Simulation summary

Ag3 As1 Se3 [R3c] by HSE06 → theoretical VBM–CBM gap 1.46 eV
stannite Cu2HgGeTe4 [I-42m] by r²SCAN → theoretical VBM–CBM gap 0.00 eV
Al16 Bi1 O48 Sb15 [R3] by optB86b-vdW → theoretical VBM–CBM gap 2.87 eV
geikielite (magnesium metatitanate), start: r²SCAN by GW (G0W0 from r2SCAN) → theoretical VBM–CBM gap 5.92 eV; vs measured: band gap 3.7 eV (298 K)
Ag5 Au3 S4 [P1] by G0W0 with spin-orbit coupling → theoretical VBM–CBM gap 1.81 eV
Lu15InO16Se8 [Cm], start: r²SCAN by GW (G0W0 from r2SCAN) → theoretical VBM–CBM gap 3.01 eV
Pb2O3 [P21/c] by HSE06 → theoretical VBM–CBM gap 1.99 eV
Ca1 Ge2 O5 [P-1] by DD-RSH-CAM with spin-orbit coupling → theoretical VBM–CBM gap 6.35 eV